Calculated properties

| Crystal | Symmetry | System | experimental value | Functional | Result |
|---|---|---|---|---|---|
| AcO5Pu | Immm | - | - | r²SCAN | formation energy per atom -2.90 eV/atom |
| OsP4Ru | P2/m | - | - | r²SCAN | minimum P–P interatomic distance 2.24 angstrom; minimum ruthenium–phosphorus bond distance d_min 2.35 angstrom; minimum osmium–phosphorus bond distance d_min 2.36 angstrom |
| Nb14WSb | Cmmm | - | - | r²SCAN | minimum Nb–Nb interatomic distance 2.81 angstrom; minimum niobium–tungsten bond distance d_min 2.82 angstrom; minimum niobium–antimony bond distance d_min 2.85 angstrom |
| Cd4MgS5 | R3m | - | - | r²SCAN+rVV10 | conduction-band effective mass 0.19 mₑ |
| Mo4RuZr9 | P6_3/mmc | - | - | r²SCAN | minimum zirconium–ruthenium bond distance d_min 2.63 angstrom; minimum Mo–Mo interatomic distance 2.70 angstrom; minimum zirconium–molybdenum bond distance d_min 2.92 angstrom |
| Ag2BiCa5 | I4/mcm | - | - | r²SCAN | shear modulus G 16.7 GPa; Young modulus 42.8 GPa; transverse contraction ratio 0.28; density 4.26 g/cm3; modulus of hydrostatic compression 32.1 GPa; A^U 0.63 |
| AgSrTe3Y | P2_1/m | - | - | r²SCAN+rVV10 | mean Bader atomic volume of silver 21.2 Å^3; mean Bader atomic volume of strontium 20.6 Å^3; mean Bader atomic volume of yttrium 16.2 Å^3; mean Bader atomic volume of tellurium 43.4 Å^3 |
| MgPt2 | C2/m | - | - | r²SCAN | minimum magnesium–platinum bond distance d_min 2.74 angstrom; minimum Pt–Pt interatomic distance 2.75 angstrom |
| CsF8Rb2U | I-4m2 | - | - | r²SCAN+U | minimum uranium–fluorine bond distance d_min 2.20 angstrom; minimum rubidium–fluorine bond distance d_min 2.88 angstrom; minimum cesium–fluorine bond distance d_min 2.94 angstrom |
| Nb8RhTi2 | C2/m | - | - | r²SCAN | Ti 3d electron count per atom (filled states) 2.8; titanium 3d band centre (filled states only, Fermi level at zero) -1.24 eV; Nb 4d electron count per atom (filled states) 4.3; niobium 4d band centre (filled states only, Fermi level at zero) -1.77 eV; Rh 4d electron count per atom (filled states) 8.1; rhodium 4d band centre (filled states only, Fermi level at zero) -3.28 eV |
| ScAg4 | I4/mmm | - | - | r²SCAN | Sc 3d electron count per atom (filled states) 1.9; scandium 3d band centre (filled states only, Fermi level at zero) -2.13 eV; Ag 4d electron count per atom (filled states) 9.8; silver 4d band centre (filled states only, Fermi level at zero) -5.10 eV |
| Ba3O2S | P-3m1 | - | - | r²SCAN | mean Bader atomic volume of barium 25.9 Å^3; mean Bader atomic volume of oxygen 18.9 Å^3; mean Bader atomic volume of sulfur 32.6 Å^3 |
| FeNi4Pt4 | I4/mmm | - | - | r²SCAN | Fermi-level density of states 0.56 per eV per atom |
| AmFrLiO3 | Cmcm | - | - | r²SCAN | magnetic moment at the Am site 4.78 μB |
| Au2O16S4Sr | C2/c | - | - | r²SCAN | conduction-band effective mass 13.00 mₑ |
| Al3CoLa3Sn2 | P-62m | - | - | r²SCAN | density of states at the Fermi energy including spin-orbit interaction 0.41 per eV per atom |
| CoGaMnRu | F-43m | - | - | r²SCAN | wavelength of the dip in R(λ) 720 nm; reflectance at the dip 51 % |
| Ba6SSe2Te3 | C2/m | - | - | HSE06 | calculated energy gap 2.37 eV |
| CdTe | R-3m | - | CdTe (cubic, F-43m): band gap = 1.45 eV; CdTe (phase not stated): band gap = 1.44 eV (300 K, direct; zincblende and wurtzite not distinguished) | HSE06 | calculated minimum direct band gap 1.78 eV; calculated E_g (with SOC) 1.47 eV; calculated minimum direct band gap with spin-orbit coupling 1.48 eV |
| C18H13BrN2O | P-1 | - | - | r²SCAN+rVV10 | hole mass 6° off [1−10] 3.3 mₑ; hole mass 3° off [110] 4.5 mₑ |
| Ti2AuAl3 | P63/mmc | - | - | r²SCAN | C_abs/V of a small sphere in water (400–700 nm) 16 μm²/μm³; C_abs/V of a small sphere in water (700–1350 nm) 5.2 μm²/μm³ |
| Cd(C2H6OS)2(SCN)2 | P-1 | - | - | r²SCAN+rVV10 shifted to the HSE06 gap | E_onset (direct absorption, α = 1/μm) 5.31 eV; calculated E_onset − E_g 0.10 eV; E_onset (direct absorption, α = 10/μm) 5.60 eV; direct absorption coefficient at 589 nm 0.00 per μm; ideal PCE at 0.5 μm absorber thickness (direct transitions only) 0.0 % |
| Ba2Si3SnZn4 | P-4m2 | 119Sn Mössbauer spectrum | - | r²SCAN | isomeric shift of Sn referred to CaSnO3 or SnO2 2.17 mm/s; Mössbauer quadrupole splitting of tin 1.89 mm/s; V_zz at the Sn nucleus -22.8 ×10²¹ V/m²; electric field gradient asymmetry η at the tin nucleus 0.00 |
| Ag3AuPd2 | P-3m1 | - | - | r²SCAN | worst-axis resistivity scaling figure of merit ρ_0 × λ 13.4 ×10⁻¹⁶ Ω m² |